Computed values

When Co2 Ru1 Si1 (Fm$\bar{3}$m) is calculated with LDA, the E$_f$ is -0.06 eV atom⁻¹.
We ran PBE on Pb2HfSnO6 (P4/mmm) (at 5 GPa) and found that its a is 4.114 Å, its c-axis lattice parameter is 8.154 Å, its theoretical density is 9.717 g/cm3, its average nearest-neighbor distance is 2.208 Å, its shortest center-to-vertex distance in the O coordination polyhedron is 2.015 Å and its maximum distance from O to its first-shell neighbors is 2.062 Å.
We ran PBEsol on ordered Sn$_{0.5}$Ge$_{0.5}$O$_2$ (I4$_1$md) (biaxial ε$_∥$ = -1.5%, (001) plane) and found that its hole effective mass (harmonic mean over directions) is 1.313 m_0, its energy difference ΔE with respect to the unstrained lattice is 5.255 meV atom⁻¹ and its avg. in-plane stress (+ = tension) is -4.894 GPa.
We ran PBEsol on MgGeAs2 (Pna21) and found that its calculated direct gap E$_g$,dir is 0.772 eV.